Computed values

r²SCAN run on In₄ScY₃ (space group P4/mmm) finished: density of states N(E) averaged over approximately E_F ± 0.4 eV = 0.599 states/eV per atom
GGA-PBEsol run on CCoLa₂Pd (space group P4/mmm), Cd-on-Pd substitution, 1 out of 6 finished: density of states N(E) averaged over approximately E_F ± 0.4 eV = 0.570 states/eV per atom
GGA-PBEsol run on Ti2VSi2 (space group P4/mbm) finished: density of states N(E) averaged over approximately E_F ± 0.4 eV = 0.620 states/eV per atom
optPBE-vdW run on ScYZn₆ (space group P4/mmm), neutral Y antisite on the Sc site, cell size N_atoms = 32 finished: density of states N(E) averaged over approximately E_F ± 0.4 eV = 0.301 states/eV per atom
HSE12s run on La6Ge2AsTe3 (space group P-1), neutral La vacancy (next to 2 As, 1 Ge and 3 Te), 36-atom cell (remark: doubtful: the average over energy may be far from the value at the Fermi level itself, and can even change the other way) finished: density of states N(E) averaged over approximately E_F ± 0.4 eV = 0.199 states/eV per atom
LDA run on CdSn2Te3 (space group I4/mmm) finished: density of states N(E) averaged over approximately E_F ± 0.4 eV = 0.233 states/eV per atom
r²SCAN run on PPdS (space group P2₁3), neutral Pd antisite on the S site, cell size N_atoms = 24 finished: density of states N(E) averaged over approximately E_F ± 0.4 eV = 0.431 states/eV per atom
GGA-PBEsol run on C₆Nb₄TaTi (space group P1), neutral C vacancy (next to 5 Nb and 1 Ta), cell size N_atoms = 36 finished: density of states N(E) averaged over approximately E_F ± 0.4 eV = 0.339 states/eV per atom